Calculated properties

TiTa4VC4 (space group No. 12), biaxial ε_∥ = +1%, (001) plane by GGA-PBEsol => longest Ti–X distance (X = first-shell neighbor) 2.182 Å, strain perpendicular to the (001) plane -0.591 %
TiSi3O8 (space group No. 65), biaxial ε_∥ = -0.8%, (100) plane by GGA-PBEsol => longest Ti–X distance (X = first-shell neighbor) 1.929 Å, strain perpendicular to the (100) plane 0.364 %